| Crystal | Symmetry | Case | Method | Remark | Result |
|---|---|---|---|---|---|
| Se2S | C2 | electron transport | r²SCAN+SOC | - | thermopower S with 1e+18 carriers/cm³ at 600 K -618 μV K⁻¹; thermopower S with 1e+19 carriers/cm³ at 600 K -422 μV K⁻¹; thermopower S with 1e+20 carriers/cm³ at 600 K -240 μV K⁻¹; thermopower S with 1e+21 carriers/cm³ at 600 K -116 μV K⁻¹ |
| ZrC5H5Br3 | P-1 | electron transport | r²SCAN+SOC | The electrons are so heavy that they may hop rather than move in bands, which the calculation assumes | thermopower S with 1e+18 carriers/cm³ at 600 K -784 μV K⁻¹; thermopower S with 1e+19 carriers/cm³ at 600 K -585 μV K⁻¹; thermopower S with 1e+20 carriers/cm³ at 600 K -386 μV K⁻¹; thermopower S with 1e+21 carriers/cm³ at 600 K -182 μV K⁻¹ |
| Cu2Ga2Te3S | C2 | mobile holes (h⁺) | r²SCAN+SOC | The undoped crystal's own electrons and holes change the coefficient by 10 μV/K or more up to 10¹⁸ per cm³ at 900 K, and the second set's often at heavier doping and lower temperature too. Those values hang on the gap, and on giving electrons and holes the same relaxation time. r2SCAN usually makes a gap too narrow. HSE06 gives these bands a gap of 1.36 eV | thermopower S with 1e+18 carriers/cm³ at 600 K 564 μV K⁻¹; thermopower S with 1e+19 carriers/cm³ at 600 K 370 μV K⁻¹; thermopower S with 1e+20 carriers/cm³ at 600 K 197 μV K⁻¹; thermopower S with 1e+21 carriers/cm³ at 600 K 89 μV K⁻¹ |
| CuP2 | P21/c | mobile holes (h⁺) | HSE06+SOC | - | thermopower S with 1e+18 carriers/cm³ at 600 K 677 μV K⁻¹; thermopower S with 1e+19 carriers/cm³ at 600 K 479 μV K⁻¹; thermopower S with 1e+20 carriers/cm³ at 600 K 284 μV K⁻¹; thermopower S with 1e+21 carriers/cm³ at 600 K 111 μV K⁻¹ |
| AcOCl | P4/nmm | holes | r²SCAN+SOC | - | thermopower S with 1e+18 carriers/cm³ at 600 K 847 μV K⁻¹; thermopower S with 1e+19 carriers/cm³ at 600 K 648 μV K⁻¹; thermopower S with 1e+20 carriers/cm³ at 600 K 450 μV K⁻¹; thermopower S with 1e+21 carriers/cm³ at 600 K 250 μV K⁻¹ |
| AlPSe2S2 | P222 | electron transport | HSE06+SOC | - | thermopower S with 1e+18 carriers/cm³ at 600 K -650 μV K⁻¹; thermopower S with 1e+19 carriers/cm³ at 600 K -453 μV K⁻¹; thermopower S with 1e+20 carriers/cm³ at 600 K -262 μV K⁻¹; thermopower S with 1e+21 carriers/cm³ at 600 K -96 μV K⁻¹ |
| K5AuP2 | P63/mmc | electron transport | HSE06+SOC | - | thermopower S with 1e+18 carriers/cm³ at 600 K -439 μV K⁻¹; thermopower S with 1e+19 carriers/cm³ at 600 K -247 μV K⁻¹; thermopower S with 1e+20 carriers/cm³ at 600 K -96 μV K⁻¹ |
| HgAl2Se4 | Fd-3m | electrons | HSE06+SOC | - | thermopower S with 1e+18 carriers/cm³ at 600 K -269 μV K⁻¹; thermopower S with 1e+19 carriers/cm³ at 600 K -108 μV K⁻¹ |
| Ba3Sr2CaTe6 | C2/m | electron transport | HSE06+SOC | - | thermopower S with 1e+18 carriers/cm³ at 600 K -572 μV K⁻¹; thermopower S with 1e+19 carriers/cm³ at 600 K -374 μV K⁻¹; thermopower S with 1e+20 carriers/cm³ at 600 K -186 μV K⁻¹; thermopower S with 1e+21 carriers/cm³ at 600 K -55 μV K⁻¹ |
| InAsSe3 | C2/m | mobile holes (h⁺) | HSE06+SOC | - | thermopower S with 1e+18 carriers/cm³ at 600 K 644 μV K⁻¹; thermopower S with 1e+19 carriers/cm³ at 600 K 448 μV K⁻¹; thermopower S with 1e+20 carriers/cm³ at 600 K 248 μV K⁻¹; thermopower S with 1e+21 carriers/cm³ at 600 K 61 μV K⁻¹ |
| BaSeO4 | Pnma | mobile holes (h⁺) | HSE06+SOC | The holes are so heavy that they may hop rather than move in bands, which the calculation assumes | thermopower S with 1e+18 carriers/cm³ at 600 K 824 μV K⁻¹; thermopower S with 1e+19 carriers/cm³ at 600 K 625 μV K⁻¹; thermopower S with 1e+20 carriers/cm³ at 600 K 427 μV K⁻¹; thermopower S with 1e+21 carriers/cm³ at 600 K 232 μV K⁻¹ |
| SrAlO(BO3) | Pccn | electron transport | HSE06+SOC | - | thermopower S with 1e+18 carriers/cm³ at 600 K -496 μV K⁻¹; thermopower S with 1e+19 carriers/cm³ at 600 K -301 μV K⁻¹; thermopower S with 1e+20 carriers/cm³ at 600 K -126 μV K⁻¹ |
| ordered Ba0.5Ca0.5O | Pnma | mobile holes (h⁺) | HSE06+SOC | - | thermopower S with 1e+18 carriers/cm³ at 600 K 688 μV K⁻¹; thermopower S with 1e+19 carriers/cm³ at 600 K 490 μV K⁻¹; thermopower S with 1e+20 carriers/cm³ at 600 K 296 μV K⁻¹; thermopower S with 1e+21 carriers/cm³ at 600 K 126 μV K⁻¹ |
| monoclinic K2TeCl6 | - | electron transport | r²SCAN+SOC | - | thermopower S with 1e+18 carriers/cm³ at 600 K -679 μV K⁻¹; thermopower S with 1e+19 carriers/cm³ at 600 K -481 μV K⁻¹; thermopower S with 1e+20 carriers/cm³ at 600 K -287 μV K⁻¹; thermopower S with 1e+21 carriers/cm³ at 600 K -105 μV K⁻¹ |
| La3SnO6 | Cmc21 | electron transport | HSE06+SOC | - | thermopower S with 1e+18 carriers/cm³ at 600 K 1 μV K⁻¹; thermopower S with 1e+19 carriers/cm³ at 600 K 0 μV K⁻¹; thermopower S with 1e+20 carriers/cm³ at 600 K -4 μV K⁻¹; thermopower S with 1e+21 carriers/cm³ at 600 K 5 μV K⁻¹ |
| SrMgF4 | Cmcm | mobile holes (h⁺) | HSE06+SOC | The holes are so heavy that they may hop rather than move in bands, which the calculation assumes | thermopower S with 1e+18 carriers/cm³ at 600 K 871 μV K⁻¹; thermopower S with 1e+19 carriers/cm³ at 600 K 672 μV K⁻¹; thermopower S with 1e+20 carriers/cm³ at 600 K 474 μV K⁻¹; thermopower S with 1e+21 carriers/cm³ at 600 K 276 μV K⁻¹ |
| Sr2ZnGe2O7 | P-421m | electrons | HSE06+SOC | - | thermopower S with 1e+18 carriers/cm³ at 600 K -466 μV K⁻¹; thermopower S with 1e+19 carriers/cm³ at 600 K -271 μV K⁻¹; thermopower S with 1e+20 carriers/cm³ at 600 K -106 μV K⁻¹ |
| cubic ScH3 | - | electron transport | HSE06+SOC | - | thermopower S with 1e+18 carriers/cm³ at 600 K -13 μV K⁻¹; thermopower S with 1e+19 carriers/cm³ at 600 K -13 μV K⁻¹; thermopower S with 1e+20 carriers/cm³ at 600 K -14 μV K⁻¹; thermopower S with 1e+21 carriers/cm³ at 600 K -20 μV K⁻¹ |
| beta-BaZrF6 | - | electron transport | HSE06+SOC | The electrons are so heavy that they may hop rather than move in bands, which the calculation assumes | thermopower S with 1e+18 carriers/cm³ at 600 K -810 μV K⁻¹; thermopower S with 1e+19 carriers/cm³ at 600 K -612 μV K⁻¹; thermopower S with 1e+20 carriers/cm³ at 600 K -413 μV K⁻¹; thermopower S with 1e+21 carriers/cm³ at 600 K -214 μV K⁻¹ |
| BiSiTe3 | P-31m | electron transport | HSE06+SOC | - | thermopower S with 1e+18 carriers/cm³ at 600 K -315 μV K⁻¹; thermopower S with 1e+19 carriers/cm³ at 600 K -188 μV K⁻¹; thermopower S with 1e+20 carriers/cm³ at 600 K -90 μV K⁻¹ |
| ScWN3 | R3c | electron transport | HSE06+SOC | - | thermopower S with 1e+18 carriers/cm³ at 600 K -632 μV K⁻¹; thermopower S with 1e+19 carriers/cm³ at 600 K -435 μV K⁻¹; thermopower S with 1e+20 carriers/cm³ at 600 K -244 μV K⁻¹; thermopower S with 1e+21 carriers/cm³ at 600 K -104 μV K⁻¹ |
| Sn(BF4)2 | C2/m | mobile holes (h⁺) | HSE06+SOC | - | thermopower S with 1e+18 carriers/cm³ at 600 K 752 μV K⁻¹; thermopower S with 1e+19 carriers/cm³ at 600 K 554 μV K⁻¹; thermopower S with 1e+20 carriers/cm³ at 600 K 356 μV K⁻¹; thermopower S with 1e+21 carriers/cm³ at 600 K 161 μV K⁻¹ |
| TiCoBi | F-43m | electron transport | r²SCAN+SOC | The undoped crystal's own electrons and holes change the coefficient by 10 μV/K or more up to 10¹⁹ per cm³ at 900 K, and the second set's often at heavier doping and lower temperature too. Those values hang on the gap, and on giving electrons and holes the same relaxation time. HSE06 gives these bands a gap of 1.10 eV | thermopower S with 1e+18 carriers/cm³ at 600 K -771 μV K⁻¹; thermopower S with 1e+19 carriers/cm³ at 600 K -577 μV K⁻¹; thermopower S with 1e+20 carriers/cm³ at 600 K -380 μV K⁻¹; thermopower S with 1e+21 carriers/cm³ at 600 K -189 μV K⁻¹ |
| Na3VO3S | R3c | electron transport | r²SCAN+SOC | The electrons are so heavy that they may hop rather than move in bands, which the calculation assumes | thermopower S with 1e+18 carriers/cm³ at 600 K -834 μV K⁻¹; thermopower S with 1e+19 carriers/cm³ at 600 K -635 μV K⁻¹; thermopower S with 1e+20 carriers/cm³ at 600 K -437 μV K⁻¹; thermopower S with 1e+21 carriers/cm³ at 600 K -239 μV K⁻¹ |
| PbZrO3 | Amm2 | holes | r²SCAN+SOC | - | thermopower S with 1e+18 carriers/cm³ at 600 K 565 μV K⁻¹; thermopower S with 1e+19 carriers/cm³ at 600 K 369 μV K⁻¹; thermopower S with 1e+20 carriers/cm³ at 600 K 198 μV K⁻¹; thermopower S with 1e+21 carriers/cm³ at 600 K 127 μV K⁻¹ |
| Sn2OF2 | C2/m | electron transport | HSE06+SOC | - | thermopower S with 1e+18 carriers/cm³ at 600 K -600 μV K⁻¹; thermopower S with 1e+19 carriers/cm³ at 600 K -403 μV K⁻¹; thermopower S with 1e+20 carriers/cm³ at 600 K -225 μV K⁻¹; thermopower S with 1e+21 carriers/cm³ at 600 K -99 μV K⁻¹ |
| ordered Ga0.5Al0.5N | P3m1 | electron transport | r²SCAN+SOC | - | thermopower S with 1e+18 carriers/cm³ at 600 K -405 μV K⁻¹; thermopower S with 1e+19 carriers/cm³ at 600 K -214 μV K⁻¹; thermopower S with 1e+20 carriers/cm³ at 600 K -71 μV K⁻¹ |
| Ag6Te2Se | C2/m | mobile holes (h⁺) | HSE06+SOC | - | thermopower S with 1e+18 carriers/cm³ at 600 K -47 μV K⁻¹; thermopower S with 1e+19 carriers/cm³ at 600 K 119 μV K⁻¹; thermopower S with 1e+20 carriers/cm³ at 600 K 149 μV K⁻¹; thermopower S with 1e+21 carriers/cm³ at 600 K 59 μV K⁻¹ |
| PbSbF7 | P-1 | mobile holes (h⁺) | r²SCAN+SOC | The holes are so heavy that they may hop rather than move in bands, which the calculation assumes | thermopower S with 1e+18 carriers/cm³ at 600 K 765 μV K⁻¹; thermopower S with 1e+19 carriers/cm³ at 600 K 566 μV K⁻¹; thermopower S with 1e+20 carriers/cm³ at 600 K 369 μV K⁻¹; thermopower S with 1e+21 carriers/cm³ at 600 K 180 μV K⁻¹ |
| Tl2TeBr6 | P4/mnc | mobile holes (h⁺) | HSE06+SOC | - | thermopower S with 1e+18 carriers/cm³ at 600 K 768 μV K⁻¹; thermopower S with 1e+19 carriers/cm³ at 600 K 569 μV K⁻¹; thermopower S with 1e+20 carriers/cm³ at 600 K 371 μV K⁻¹; thermopower S with 1e+21 carriers/cm³ at 600 K 168 μV K⁻¹ |
| LaTaO4 | Pbca | electron transport | r²SCAN+SOC | - | thermopower S with 1e+18 carriers/cm³ at 600 K -608 μV K⁻¹; thermopower S with 1e+19 carriers/cm³ at 600 K -410 μV K⁻¹; thermopower S with 1e+20 carriers/cm³ at 600 K -212 μV K⁻¹; thermopower S with 1e+21 carriers/cm³ at 600 K -44 μV K⁻¹ |
| Ca6Te5Se | C2/m | electron transport | HSE06+SOC | - | thermopower S with 1e+18 carriers/cm³ at 600 K -570 μV K⁻¹; thermopower S with 1e+19 carriers/cm³ at 600 K -372 μV K⁻¹; thermopower S with 1e+20 carriers/cm³ at 600 K -184 μV K⁻¹; thermopower S with 1e+21 carriers/cm³ at 600 K -50 μV K⁻¹ |